Computed values

We ran DFT (PBEsol) on SrTiO3 (perovskite, 8 f.u. cell, 4 Na in place of Sr, 4 Ta in place of Ti) (one quasi-random cell, stress-free, space group P1) (remark: not checked against measurements) and found that its Gamma-point frequency of the top optical branch (40-atom cell, nonanalytic term omitted) is 905 1/cm.